Computed values

We ran DFT-r2SCAN on Ca2Zr2PbGeO10 [P1] (remark: doubtful: the cell and its end members may not have kept one structure) and found that its alloy formation enthalpy from the P-1 parent compounds CaZrGeO5 and CaZrPbO5 is 19.83 meV per atom.